First-principles data

| Formula | Space group | System | Method | Remark | Result |
|---|---|---|---|---|---|
| CsRbCuAuCl6 | I-4m2 | - | TASK | - | average electron effective mass 0.49 mₑ |
| scandium zirconium oxide Sc4ZrO | P-1 | neutral Sc monovacancy (V_Sc) (14-fold site), 36-atom cell, from the pure elements | HSE06 hybrid DFT | doubtful: it includes the strain energy of another functional's geometry | formation enthalpy 2.15 eV |
| La-Pd-Al compound LaPdAl11 | C2/m | Pd-site Cu (Cu_Pd), 1 in 4 | PET-OMat-S (machine-learned potential) | - | substitutional energy 1.47 eV |
| barium iridium bismuth oxide Ba2IrBiO6 | P-1 | - | HSE06 hybrid DFT | doubtful | largest local spin magnetic moment μ_spin 1.046 Bohr magnetons |
| SiO2 | P1 | N substituting for O (site 7 of 8), 1 in 16 | DFT (PBEsol) | - | net magnetic moment of the simulation cell (spin only) 1 Bohr magnetons; largest local spin magnetic moment μ_spin 0.283 Bohr magnetons |
| ordered Sb2Se1.5Te1.5 | Cm | two-dimensional (2D) nanosheet, 1 layer | DFT-LDA | doubtful: it includes the strain energy of another functional's geometry | E_form -0.13 eV per atom |
| nickel tantalum selenide NiTa2Se6 | - | Se-site Br (Br_Se) (site 2 of 3) in a sheet, 1 in 18 | DFT (PBEsol) | doubtful | work function 4.95 eV |
| Cs-K-Ca-Bi compound CsKCa2Bi2 | P4mm | - | r2SCAN meta-GGA | - | K_0 17 GPa |
| Rh2CaGeP | I4mm | neutral antisite P on the Ge sublattice (P_Ge), 25-atom cell, from the pure elements | vdW-DF-cx | doubtful: it includes the strain energy of another functional's geometry | formation enthalpy -0.37 eV |
| Nb5Si3 | Fmmm | Y substituting for Nb (site 3 of 3), 1 in 20 | DFT-LDA | doubtful: it includes the strain energy of another functional's geometry | substitutional energy 0.67 eV |
| rubidium barium bismuth oxide RbBa2BiO5 | Immm | - | MACE-MPA-0 (machine-learned potential) | - | V/N 20.1 Å^3/atom |
| Ba-Ca-La-Rh compound BaCaLa2Rh | P2/m | Ca-site Sr (Sr_Ca), 1 in 6 | r2SCAN meta-GGA | - | substitutional energy 0.22 eV |